Simulation summary

When rock-salt ZrN in #225 is calculated with isotropic Eliashberg theory in r2SCAN, the Tc obtained from the isotropic Eliashberg equations with the r²SCAN functional is 13.6 K. In experiments on it, the superconducting temperature is 10.7 K (NaCl structure, approximate).
We ran isotropic Eliashberg theory in r2SCAN on Au3In in Pmmn and found that its Tc obtained from the isotropic Eliashberg equations with the r²SCAN functional is 1.0 K.
We ran isotropic Eliashberg theory in r2SCAN on hexagonal Tc2OsC in #187 and found that its Tc obtained from the isotropic Eliashberg equations with the r²SCAN functional is 0.5 K.
When tetragonal TiSiTe in #129 is calculated with isotropic Eliashberg theory in r2SCAN, the Tc obtained from the isotropic Eliashberg equations with the r²SCAN functional is 0.0 K.
We ran isotropic Eliashberg theory in r2SCAN on Zr2Ta3Al in R-3c and found that its Tc obtained from the isotropic Eliashberg equations with the r²SCAN functional is 5.2 K.
We ran isotropic Eliashberg theory in r2SCAN on PbThSe in P4/nmm and found that its Tc obtained from the isotropic Eliashberg equations with the r²SCAN functional is 0.0 K.
We ran isotropic Eliashberg theory in r2SCAN on PtGe2 in Fm-3m and found that its Tc obtained from the isotropic Eliashberg equations with the r²SCAN functional is 2.3 K.
When orthorhombic NbH in #67 is calculated with isotropic Eliashberg theory in r2SCAN, the Tc obtained from the isotropic Eliashberg equations with the r²SCAN functional is 0.1 K.
When cubic Ti6CuGe in #200 is calculated with isotropic Eliashberg theory in r2SCAN, the Tc obtained from the isotropic Eliashberg equations with the r²SCAN functional is 0.0 K.
We ran isotropic Eliashberg theory in r2SCAN on tetragonal Cu3Tl2In2Ga8 in #139 and found that its Tc obtained from the isotropic Eliashberg equations with the r²SCAN functional is 3.2 K.
We ran isotropic Eliashberg theory in r2SCAN on cubic LuYRh2 in #225 and found that its Tc obtained from the isotropic Eliashberg equations with the r²SCAN functional is 0.0 K.
When tetragonal ThPtSi3 in #107 is calculated with isotropic Eliashberg theory in r2SCAN, the Tc obtained from the isotropic Eliashberg equations with the r²SCAN functional is 1.8 K.